Calculated properties

Calculations on a free-standing 2D crystal of LaOBiSeS with DFT-PBE (remark: doubtful: the cell and its end members may not have kept one structure) yield an energy of mixing from LaOBiS2 and LaOBiSe2 as such sheets of -18.88 meV/atom.
Calculations on a sheet of La2O2Bi2Se3S with DFT-PBE (remark: doubtful: the cell and its end members may not have kept one structure) yield an energy of mixing from LaOBiS2 and LaOBiSe2 as such sheets of -9.293 meV/atom.